Computed values

With PBEsol, we obtain for Cu3NbS2Te2 (space group Cmm2, orthorhombic) (remark: without LO-TO splitting) a highest phonon wavenumber at q = 0 (without LO–TO splitting) of 415 cm^-1.

With CHGNet 0.3.0 (machine-learned potential), we obtain for cubic cesium lead tribromide (space group Pm-3m, cubic) (+5.4% shear strain between [001] and [110]) a strain-induced change in total energy of 0.574 meV atom⁻¹ and a shear component of the stress tensor of 0.065 GPa.

Calculations on Cd3ZnSe4 (space group Pm) (at 4 GPa) with PBEsol yield a cell volume per atom of 25.0 Å³ per atom.

With PET-OMat-S (machine-learned potential), we obtain for CrFeNiPt (space group P4mm, tetragonal) an enthalpy of formation of -0.05 eV per atom.